DFT results

We ran HISS on missing oxygen atom in the amorphous InGaZnO4 network (N = 168 atoms, sample 6, E_F − E_CBM = 0, with respect to ½O2) (remark: a learned potential made the glass; not checked against measurements) and found that its E_f at the most stable site (q = +2) is 3.22 eV and its E_f at the most stable site (q = 0) is 3.13 eV.